At the rev-vdW-DF2//r²SCAN+rVV10 level, the reaction Al(CH3)2* → AlCH3* + CH3* (decomposition of an adsorbed fragment; the group's CH3 moves to a surface Si atom that is three or more bonds from its site, and its Al atom bonds to a surface Si atom that is two bonds from its site) at the two atoms of one dimer (Si-Al(CH3)2 and Si-CH3) on clean Si(001)-(2×1) apart from the reaction site (A = 2.36 nm² per surface cell) (remark: r2SCAN+rVV10 missed its lab check on barriers; a state with two lone dangling bonds may have a lower, spin-polarized form; the reference surface relaxed to a lower form) shows an activation energy E$_a$ of 0.24 eV and a reverse activation barrier E$_a$(rev) of 0.95 eV.